PET-OMat-S (machine-learned potential) predicts that HfTaO4 (space group No. 113) has a G_VRH of 86.69 GPa, a Young's modulus E in the Hill approximation of 230.7 GPa, a C11 of 286.7 GPa, a C12 of 209.6 GPa, a C13 of 174.0 GPa and a C33 of 353.1 GPa.

SCAN+rVV10 predicts that BaScSiF (space group No. 129) has a cell volume per atom of 25 A^3/atom.

LDA gives UCo2Ni2In (space group No. 20) (remark: doubtful: it includes the strain energy of another functional's geometry) a formation enthalpy of -0.2 eV per atom.

SOGGA gives Al2SbAs (space group No. 166) a C44 of 23.07 GPa, a Poisson's ratio νH in the Hill approximation of 0.298, a Vickers hardness (empirical model) of 4.085 GPa, an aggregate compressional wave velocity VP of 4.899 km s⁻¹, a shear sound speed (polycrystalline) of 2.629 km s⁻¹ and a Debye temperature from elastic wave velocities of 292.9 K.